Simulation summary

compound; case; theory; remark; result
gas-phase formation of Zn(C₂H₅)I and C₂H₆ from Zn(C₂H₅)₂ and HI by protonolysis; -; CCSD(T)//ωB97X-D3(BJ); "the same calculation in ωB97M-V missed its lab check on activation energies; its basis overbinds saddles with such heavy atoms, so the barrier is probably too low"; enthalpy of the singlet transition state relative to the separated reactants at 298 K 13.8 kJ mol⁻¹
hydrogenated amorphous silicon carbide (SiC:H) with 42% H (modelled as Si40C44H60); one triplet O2 molecule, at one cell's lowest site, centred 2.24 Å from the nearest atom of the undisturbed glass, closest contact O to H 2.42 Å, at rest; r2SCAN+rVV10; "the glass is a bond-switching model; the search can miss sites where the gas takes an electron or reacts"; "harmonic vibrational frequency of the guest's highest mode with the glass atoms frozen 1580 cm⁻¹; 2nd highest harmonic eigenfrequency of the guest with the glass immobilised 160 cm⁻¹; 3rd highest guest harmonic frequency in the frozen-host approximation 130 cm⁻¹; 4th highest harmonic normal-mode frequency of the gas species with the glass network fixed 100 cm⁻¹; 5th highest harmonic normal-mode frequency of the gas species with the glass network fixed 80 cm⁻¹; 6th highest harmonic normal-mode frequency of the gas species with the glass network fixed 40 cm⁻¹"
a shorted capacitor of polar (Pca21) Hf0.5Zr0.5O2 (001) between Ti-ended TiN(111) electrodes; 8 cation planes thick, ordered alloy, rock-salt TiN strained to fit the film, abrupt single-domain model, polarization counted from cubic fluorite, with 1/2 N added for each outermost cation at its top interface, at the top electrode; TASK on r2SCAN+rVV10 geometries; "the same calculation in r2SCAN+rVV10 missed its lab check; a band edge is near the Fermi level in r2SCAN+rVV10, so carriers may spill into the film; includes any change in the interface's bonding"; switching-induced shift of the electron injection barrier (P away from minus toward the electrode) 1.08 eV
gas-phase oxidative addition of HI to RhCl(CO) to form RhHClI(CO); -; PBE0-D3(BJ)//ωB97X-D3(BJ); the same calculation in ωB97M-V missed its lab check on activation energies; enthalpy of the singlet transition state relative to the separated reactants at 298 K -43.4 kJ mol⁻¹
gas-phase addition pathway from VOCl₃ + CH₃OH to V(CH₃O)(OH)Cl₃; -; PBE0-D3(BJ)//ωB97X-D3(BJ); not checked against measurements; enthalpy of reaction at 298 K 38.5 kJ mol⁻¹
polar orthorhombic (Pca21) HfO₂ with N on 3.12% of the anion sites and compensating vacancies on 1.56% of the O sites; (111)-oriented film, 0% biaxial strain, Hf₃₂O₆₁N₂ supercell; DFT (PBEsol); not checked against measurements; "a-axis lattice constant 5.235 Å; b-axis lattice constant 5.019 Å; c lattice parameter 5.058 Å"
a shorted capacitor of polar (Pca21) Hf0.5Zr0.5O2 (111) between Rh(111) electrodes; 6 cation planes thick, ordered alloy, fcc Rh strained to fit the film, abrupt single-domain model, polarization counted from cubic fluorite, polarized from bottom to top, with one O vacancy just above cation plane 5 from the bottom (by its place in the cubic fluorite), on a site that is fourfold in the bulk, one per 45 Å², neutral cell; PBEsol with a finer k-mesh on r2SCAN+rVV10 geometries; not checked against measurements; formation energy of a vacancy with respect to O₂ at 0 K, without correction 5.35 eV
monoclinic P21/c phase of HfO₂ with 3.12% uncompensated vacancies on the O sublattice; pseudomorphic to the polar phase's (111) plane biaxially strained by 0%, adopting its own minimum-energy orientation, Hf₃₂O₆₂ cell; r2SCAN+rVV10; "not checked against measurements; the monoclinic phase is strongly distorted"; "orientationally averaged static dielectric constant, clamped cell 24.4; static permittivity normal to the film at fixed strain, with its long axis at about 55° to the film's normal, its twofold axis at about 55° to the film's normal and the normal within its acute angle 19.9; ⟨ε∞⟩ 4.96; minimum principal value of the static relative permittivity tensor at fixed strain 15.4; intermediate principal static dielectric constant at constant strain 22.1; ε_max^S (static, largest principal value) 35.8"